Simulation summary

When the Co_Pd defect (10-fold site) in Pd12Ca [P6/mmm] (1 in 36) is calculated with HISS (remark: doubtful), the net spin moment of the cell is 13.34 μB.